With diffusion Monte Carlo on cohesion (with LDA's fixed nodes), we obtain for H5IO6 (P21/c) a cohesive energy E_coh from diffusion quantum Monte Carlo of 3.07 eV/atom.

Calculations on LiSiBO4 (I-4) with diffusion Monte Carlo on cohesion (with LDA's fixed nodes) yield a cohesive energy E_coh from diffusion quantum Monte Carlo of 6.16 eV/atom.

In the lab, Na2S (Fm-3m) shows a cohesive energy of 2.94 eV per atom (heats of formation). Calculations on cubic sodium monosulfide with diffusion Monte Carlo on cohesion (with LDA's fixed nodes) yield a cohesive energy E_coh from diffusion quantum Monte Carlo of 3.01 eV/atom.

As measured, BeS (F-43m) has a cohesive energy of 4.33 eV per atom. Calculations on zinc-blende beryllium monosulfide with diffusion Monte Carlo on cohesion (with LDA's fixed nodes) yield a cohesive energy E_coh from diffusion quantum Monte Carlo of 4.41 eV/atom.

Calculations on half-Heusler lithium zinc nitride with diffusion Monte Carlo on cohesion (with LDA's fixed nodes) yield a cohesive energy E_coh from diffusion quantum Monte Carlo of 3.01 eV/atom.

With diffusion Monte Carlo on cohesion (with LDA's fixed nodes), we obtain for Sr3AsP2 (P-62m) a cohesive energy E_coh from diffusion quantum Monte Carlo of 3.62 eV/atom.

Calculations on CaSbO2I (Cmcm) with diffusion Monte Carlo on cohesion (with LDA's fixed nodes) yield a cohesive energy E_coh from diffusion quantum Monte Carlo of 4.30 eV/atom.

Calculations on cubic tripotassium antimonide (Fm-3m) with diffusion Monte Carlo on cohesion (with LDA's fixed nodes) yield a cohesive energy E_coh from diffusion quantum Monte Carlo of 1.85 eV/atom.

With diffusion Monte Carlo on cohesion (with LDA's fixed nodes), we obtain for CaY2BeO5 (Pnma) a cohesive energy E_coh from diffusion quantum Monte Carlo of 6.54 eV/atom.

Calculations on phosphonium bromide (PH4Br) (P4/nmm) with diffusion Monte Carlo on cohesion (with LDA's fixed nodes) yield a cohesive energy E_coh from diffusion quantum Monte Carlo of 2.60 eV/atom.

With diffusion Monte Carlo on cohesion (with LDA's fixed nodes), we obtain for BaSr2(AsO4)2 (R-3m) a cohesive energy E_coh from diffusion quantum Monte Carlo of 5.13 eV/atom.

Calculations on magnesium metaborate (MgB2O4) (Pbcn) with diffusion Monte Carlo on cohesion (with LDA's fixed nodes) yield a cohesive energy E_coh from diffusion quantum Monte Carlo of 6.29 eV/atom.

Calculations on Sc2O2Se (P63/mmc) with diffusion Monte Carlo on cohesion (with LDA's fixed nodes) yield a cohesive energy E_coh from diffusion quantum Monte Carlo of 6.34 eV/atom.

With diffusion Monte Carlo on cohesion (with LDA's fixed nodes), we obtain for AlLiGeSe4 (I-4) a cohesive energy E_coh from diffusion quantum Monte Carlo of 3.64 eV/atom.

Calculations on Be2MgSe3 (Cc) with diffusion Monte Carlo on cohesion (with LDA's fixed nodes) yield a cohesive energy E_coh from diffusion quantum Monte Carlo of 3.78 eV/atom.

With diffusion Monte Carlo on cohesion (with LDA's fixed nodes), we obtain for Mg5SeS4 (C2/m) a cohesive energy E_coh from diffusion quantum Monte Carlo of 3.87 eV/atom.

With diffusion Monte Carlo on cohesion (with LDA's fixed nodes), we obtain for Mg2CaP2 (P-3m1) a cohesive energy E_coh from diffusion quantum Monte Carlo of 3.44 eV/atom.

Measurements on TeO2 (P41212) find a cohesive energy of 3.57 eV per atom (heats of formation). Calculations on α-TeO2 (P41212) with diffusion Monte Carlo on cohesion (with LDA's fixed nodes) yield a cohesive energy E_coh from diffusion quantum Monte Carlo of 3.50 eV/atom.

Calculations on Ba3P6O6N8 (P-3) with diffusion Monte Carlo on cohesion (with LDA's fixed nodes) yield a cohesive energy E_coh from diffusion quantum Monte Carlo of 5.32 eV/atom.

With diffusion Monte Carlo on cohesion (with LDA's fixed nodes), we obtain for monoclinic ScOF (P21/c) a cohesive energy E_coh from diffusion quantum Monte Carlo of 6.544 eV/atom.

With diffusion Monte Carlo on cohesion (with LDA's fixed nodes), we obtain for MgNa4Si2Se6 (C2) a cohesive energy E_coh from diffusion quantum Monte Carlo of 3.52 eV/atom.

Calculations on antiperovskite Mg3SbN with diffusion Monte Carlo on cohesion (with LDA's fixed nodes) yield a cohesive energy E_coh from diffusion quantum Monte Carlo of 3.11 eV/atom.

Calculations on Li5SbO5 (C2/m) with diffusion Monte Carlo on cohesion (with LDA's fixed nodes) yield a cohesive energy E_coh from diffusion quantum Monte Carlo of 4.33 eV/atom.

With diffusion Monte Carlo on cohesion (with LDA's fixed nodes), we obtain for NaC2H3N4·2H2O (P-1) a cohesive energy E_coh from diffusion quantum Monte Carlo of 4.13 eV/atom.